Calculations on monoclinic In2AgBa2 (#12) with r²SCAN yield a lightness (L*) of 79, a colour parameter a* of 1, a b* of -2 and a CIELAB chroma of 2.